Calculated properties

At the rev-vdW-DF2 level, TiSeS4 (P2/m) (-3.6% biaxial strain in the (100) plane) shows a 50th-percentile optical transition energy of 2.122 eV, a strain energy E_s of 28.39 meV per atom and a direction-averaged in-plane stress σ_ip (positive for tension) of -6.455 GPa.
According to SG4, Mg2SnSe4 (I-42m) has an electron band mass of 0.22 m_0.
According to HSE06+D3(BJ), Sn3TaTeSe7 (Pm) has a calculated band-gap energy of 0.00 eV.
According to PET-OMAD-S (machine-learned potential), TaCu6Al5 (Cmmm) (+2.4% (001) biaxial strain) has a strain energy E_s of 5.192 meV per atom and a direction-averaged in-plane stress σ_ip (positive for tension) of 2.644 GPa.
According to r2SCAN meta-GGA, V2CSb (P6_3/mmc) has a volumetric mass density of 7.218 g/cm^3, a nearest-neighbor distance averaged over all atoms of 2.256 Å, an a-axis length of 3.177 Å, a unit-cell parameter c of 12.40 Å and a mean V-site bond distance (CN = 3) of 2.065 Å.
According to MACE-MPA-0 (machine-learned potential), Hf2FeIr (P4/mmm) has a K_0 of 155 GPa.
According to TM, UFe4B (P6/mmm) (remark: doubtful) has a calculated band-gap energy of 0.00 eV.
At the AK13 level, Ga2AlPAs2 (Imm2) shows an electron band mass of 0.25 m_0.
According to SevenNet-l3i5 (machine-learned potential), Sr5Pt2Sn (I4/mcm) has an enthalpy of formation of -0.77 eV atom⁻¹.
At the vdW-DF3-opt1 level, Cs2InH5 (P4/mmm) shows a Θ_D (elastic) of 217.5 K.
At the MACE-MPA-0 (machine-learned potential) level, V5CoSi2 (P-4m2) (+2.4% uniaxial strain along [110]) shows an average volume per atom of 12.4 Å³ per atom.
According to DFT (PBEsol), ordered In0.125Ga0.625Al0.25As (C2) has an average volume per atom of 23.3 Å³ per atom.